## Hf3RhSi3 (space group Cmcm)
r²SCAN results
average Bader volume per Hf atom: 14.4 Å^3
average Bader volume per Rh atom: 19.9 Å^3
average Bader volume per Si atom: 17.3 Å^3